Sb<sub>5</sub>Se<sub>5</sub>S<sub>2</sub> (C2/m), (100) surface, 13.1 Å slab by BEEF-vdW (remark: doubtful) → work function 4.58 eV